When PtAu$_{3}$Sn$_{6}$ (P2$_{1}$/c) is calculated with DFT (r2SCAN), the D(E$_{F}$) is 0.34 per eV per atom.

When FeRu2Ir9 (P4/mmm) is calculated with DFT (r2SCAN), the D(E$_{F}$) is 0.75 per eV per atom.

When Zr12In3Ga (P4/mmm) is calculated with DFT (r2SCAN), the D(E$_{F}$) is 0.70 per eV per atom.

We ran DFT (r2SCAN) on MgZr3N (Pmmm) and found that its D(E$_{F}$) is 0.48 per eV per atom.

When SrCuGa$_{2}$Si (Imm2) is calculated with DFT (r2SCAN), the D(E$_{F}$) is 0.22 per eV per atom.

When BaIr$_{2}$Si$_{2}$ (P2$_{1}$/c) is calculated with DFT (r2SCAN), the D(E$_{F}$) is 0.31 per eV per atom.

When Mg$_{7}$Al (I4/mmm) is calculated with DFT (r2SCAN), the D(E$_{F}$) is 0.36 per eV per atom.

When Nb$_{5}$Ge$_{2}$As (I4/mcm) is calculated with DFT (r2SCAN), the D(E$_{F}$) is 0.51 per eV per atom.

We ran DFT (r2SCAN) on Fe$_{3}$Zn$_{4}$ (P6$_{3}$/m) and found that its D(E$_{F}$) is 0.41 per eV per atom.

When ZrTi2O (Cmmm) is calculated with DFT (r2SCAN), the D(E$_{F}$) is 0.57 per eV per atom.

We ran DFT (r2SCAN) on SrRuPdGe$_{2}$ (I$\bar{4}$m2) and found that its D(E$_{F}$) is 0.29 per eV per atom.

When YAu$_{4}$Zn (C2/m) is calculated with DFT (r2SCAN), the D(E$_{F}$) is 0.35 per eV per atom.

When Ca$_{2}$Pd$_{4}$Ge$_{3}$Si (P$\bar{4}$m2) is calculated with DFT (r2SCAN), the D(E$_{F}$) is 0.44 per eV per atom.

We ran DFT (r2SCAN) on La$_{2}$YZnO (P4/mmm) and found that its D(E$_{F}$) is 0.71 per eV per atom.

When ZnGaAl$_{2}$ (P6$_{3}$/mmc) is calculated with DFT (r2SCAN), the D(E$_{F}$) is 0.32 per eV per atom.

When Ac2Rh2I (P-6m2) is calculated with r²SCAN+rVV10, the D(E$_{F}$) is 0.60 per eV per atom.